Computed values

MACE-MPA-0 (machine-learned potential) gives Fe₃Co₄Pd₃ (space group P3m1) (remark: without LO-TO splitting) a highest zone-center phonon of 260 cm⁻¹.
r2SCAN+D3(BJ) gives ordered WS₁.₅Te₀.₂₅Se₀.₂₅ (space group P1) an electron effective mass of 0.57 electron masses.
r²SCAN predicts that SrCaCd2O4 (space group I4/mmm) has a volume of 15.2 Å³ per atom.
OFR2 predicts that CoNi₅Ti (space group I4mm) has a computed band gap of 0.00 eV.
WC predicts that diiron boride (Fe₂B) (space group I4/mcm) has a magnetic moment of 1.06 μB per atom. Measurements on it find a saturation moment per atom of 1.27 μB (0 K, absolute saturation).
SCAN gives ordered YIn₁.₅Ga₀.₅N₃ (space group P4mm) (at 5 GPa) a density of states within about 0.4 eV of the Fermi level of 0.181 states/eV per atom.
HSE06+D3(BJ) predicts that Ta₃ReS₆Se₂ (space group Imm2) (+1.5% biaxial strain in the (010) plane) has a computed band gap of 0.00 eV.
BEEF-vdW predicts that Ti₅ZnSi₂ (space group I4/mmm) has a computed band gap of 0.00 eV.
HSE predicts that BaF2 (space group P4/nmm) has a computed band gap of 8.48 eV. Experiment gives BaF2 (Fm-3m) a band gap of 10.6 eV.
LDA gives YScCu₂O₂Se₂ (space group P4mm) (remark: doubtful: it includes the strain energy of another functional's geometry) a formation energy of -2.06 eV per atom.
r²SCAN gives Mn₂CoGe (space group F-43m) (at 16 GPa) (remark: doubtful: the cells may be in different spin or electronic states, so their differences needn't come from the stated change) a change in volume of -16.23 %.
GGA-PBEsol predicts that Fe₄B₃ (space group C2/c) has a formation energy of -0.39 eV per atom.
GGA-PBEsol predicts that Hf3NbC2Si2 (space group P3m1) has a density of states within about 0.4 eV of the Fermi level of 0.390 states/eV per atom.
r²SCAN predicts that NbMoF₆ (space group Fm-3m) has a magnetic moment of 0.12 μB per atom.
r2SCAN-L gives PbAs (space group C2/m) (-1.5% uniaxial strain along [001]) a computed band gap of 0.00 eV.
PET-OMAD-S (machine-learned potential) predicts that Hg2Zn3S5 (space group R3m) has an elastic constant C44 of 22.17 GPa, a Poisson's ratio (Hill average) of 0.337, a longitudinal speed of sound in a polycrystal of 4.125 km/s, a transverse speed of sound in a polycrystal of 2.045 km/s and an elastic Debye temperature of 245.8 K.